- amorphous InGaZnO4 with 6.9 OH per nm², tetrakis(dimethylamido)hafnium adsorbed on a full inhibitor layer of (dimethylamino)trimethylsilane (bound by SiMe3(NMe2) + H* → SiC3H9* + C2H7N; 3.4 per nm²), less one molecule per cell,, 1.16 nm² cell: transition-state theory on rev-vdW-DF2//r2SCAN+rVV10 (remark: not checked against measurements; one patch of a glass that a learned potential made; the slab has a lower form; with estimated vibrations) log10(k_des/s⁻¹) for molecular desorption at 150 °C 12.2
- (101) surface of α-cristobalite SiO2 with a single-silanol density of 4.9 nm⁻², etch step (*O)3SiH + HCl(g) → (*O)3SiCl + H2(g) (HCl replacing H), A_cell = 1.63 nm²: r2SCAN+rVV10 r(Si–Cl) (newly formed bond, product) 2.05 angstrom
- elementary step CHCHCHCCH* + * → CHCCHCHC* + H* on Ru(10-11): harmonic transition-state theory on r2SCAN+rVV10//rev-vdW-DF2 (remark: the same calculation in rev-vdW-DF2 missed its lab check on barriers) log10 of the rate constant of the forward reaction in s⁻¹ at 200 °C 10.3, log10 of the rate constant of the forward reaction in s⁻¹ at 300 °C 10.8, log10 of the rate constant of the forward reaction in s⁻¹ at 400 °C 11.2, base-10 logarithm of the per-site reverse rate constant in s⁻¹ at 300 °C and unit coverages 6.0
- clean (2×2) adatom-reconstructed Si(111) surface, with rest atoms, after uptake of 5.2 H atoms/nm², 1.53 nm² slab cell: r2SCAN+rVV10 (remark: a rebuilt layer, which a real surface needn't reach; this method missed its lab check on level shifts) modification-induced vacuum level shift, measured against the potential deep inside the slab -0.12 eV